Computed values

oxygen vacancy near the SiO2/Si(111) interface, 1.0 Å from interface 2 in a-SiO2, coordinated by 2 Si by HISS (remark: one site in one model; one charge is only metastable; not converged with the cell's size; the same calculation in HSE06 missed its lab check) => ε(+2/0) − E_VBM, Si -0.97 eV